First-principles data

Fe$_{2}$Sb (P4/nmm, #129) by DFT-r2SCAN => electron occupation of the 3d subshell per iron atom 6.8, occupied Fe 3d band center relative to the Fermi level -2.67 eV, electron occupation of the 5s subshell per antimony atom 1.7, occupied Sb 5s band center relative to the Fermi level -9.95 eV, electron occupation of the 5p subshell per antimony atom 3.8, occupied Sb 5p band center relative to the Fermi level -3.83 eV